[PET-OMAD-S (machine-learned potential)] ordered ZnS0.75Se0.25 [P3m1], +1% biaxial strain in the (0001) plane: atomic volume = 20.3 Å³/atom